r²SCAN predicts that the (11-20) surface of MgSc2Se (space group R-3m) (9.0 Å film) has a work function of 3.20 eV. r²SCAN gives neutral C_{i} in IrMg3Zn8 (space group Cm) (calculated in a cell of 36 atoms) a N(E) within ~0.4 eV of EF of 0.234 states/eV per atom. HSE gives the (110) face of Se4Sn3 (space group C2/m) (thickness t = 7.6 Å) a CBM depth below vacuum of 4.39 eV. r²SCAN gives the (110) face of Al5PtRh4 (space group P4/mmm) (thickness t = 4.2 Å) a ⟨dNN⟩ of 2.546 Å, a z_max − z_min of the slab's atomic positions of 2.113 Å and a minimum distance between any two atoms of 2.535 Å. SCAN+rVV10 predicts that neutral As_{Sb} in ordered InP0.25As0.5Sb0.25 (space group I-4) (32-atom supercell, referenced to the pure elements) (remark: doubtful: it includes the strain energy of another functional's geometry) has a defect formation enthalpy ΔHf of -0.31 eV. HSE gives a neutral Nb-on-Sc antisite in ScNb2Si2 (space group P4/mbm) (30-atom cell, from the pure elements) (remark: doubtful: it includes the strain energy of another functional's geometry) a defect formation enthalpy ΔHf of 0.08 eV. HISS predicts that the (001) face of Cs2F7Pa (space group C2/c) (thickness t = 10.4 Å) (remark: doubtful: it includes the strain energy of another functional's geometry) has a surface energy per unit area of 0.14 J/m2. r²SCAN predicts that the (110) surface of Cs4CrTe4 (space group I-42m) (21.2 Å film) has a surface energy per unit area of 0.21 J/m2. r²SCAN+SOC predicts that ordered Zr0.75Ti0.25Sb0.5As0.5 (space group P3m1) has a N(E) within ~0.4 eV of EF of 0.369 states/eV per atom. HSE gives Cu_{Cd} (site 4 of 4) in ordered Cd0.8Hg0.2Se0.2Te0.8 (space group P1) (substitution level 1/12) a ΔE_sub of 1.36 eV. PBEsol+D3(BJ) gives the (110) face of gallium orthoarsenate (space group C222_1) (thickness t = 15.0 Å) an IP of 8.40 eV. HSE gives the (11-20) face of scandium monotelluride (space group P6_3/mmc) (thickness t = 6.1 Å) a N(E) within ~0.4 eV of EF of 0.509 states/eV per atom. TM predicts that niobium monoxide (space group Pm-3m) has a N(E) within ~0.4 eV of EF of 0.399 states/eV per atom. HSE gives Si_{Al} (13-fold site) in phi-Al10Mn3 (substitution level 1/20) a N(E) within ~0.4 eV of EF of 0.348 states/eV per atom, a spin polarization near the Fermi level of -4.04 %, a total magnetic moment per cell of 18.58 Bohr magnetons and a largest single-site spin moment (m_max) of 3.499 Bohr magnetons. r²SCAN gives the (10-10) face of BaCoO2 (space group P3_121) (thickness t = 11.5 Å) (remark: doubtful: the cell isn't fully relaxed) a net magnetization of 0.75 μB per atom. PET-OMat-S (machine-learned potential) gives neutral Pd_{In} (site 2 of 2) in In3PdPt12 (space group P4/mmm) (32-atom supercell, referenced to the pure elements) a defect formation enthalpy ΔHf of 1.39 eV. LDA gives the (010) face of Cs2Ge3Te5 (space group C2/m) (thickness t = 8.7 Å) a work function of 4.39 eV. rev-vdW-DF2 predicts that a freestanding sheet of ordered ZrSe0.75Te1.25 (space group Pm) (thickness 1 layer) has a formation enthalpy of -0.97 eV/atom. rev-vdW-DF2 predicts that P_{Sb} (next to 3 Se and 3 Te) in Sb2Se2Te (space group R3m) (substitution level 1/14) (remark: doubtful: it includes the strain energy of another functional's geometry) has a ΔE_sub of 0.83 eV. r²SCAN gives Al3CoNi2Ru2 (space group R3m) a lattice parameter a of 4.123 Å and a c lattice constant of 20.21 Å. LDA gives the (010) face of Si3Ti2V (space group Amm2) (thickness t = 3.7 Å) (remark: doubtful: it includes the strain energy of another functional's geometry) a surface energy per unit area of 2.51 J/m2. GGA-PBEsol predicts that Pt_{Au} in AuK5O2Te (space group P4/mmm) (substitution level 1/4) (remark: doubtful) has a computed maximum bandgap in the neighbourhood of the Fermi energy of 0.678 eV. GGA-PBEsol predicts that Cu2LaP2 (space group P4/nmm) has a N(E) within ~0.2 eV of EF of 0.203 states/eV per atom, a modulus of rigidity (Hill average) of 53.03 GPa, an aggregate Young's modulus Y (VRH) of 138.5 GPa, an elastic modulus C11 of 177.3 GPa, an elastic modulus C12 of 80.57 GPa and an elastic modulus C13 of 93.49 GPa. r²SCAN+rVV10 predicts that the (10-10) face of OPb2Ti6 (space group P-3m1) (thickness t = 15.4 Å) has a N(E) within ~0.2 eV of EF of 0.977 states/eV per atom.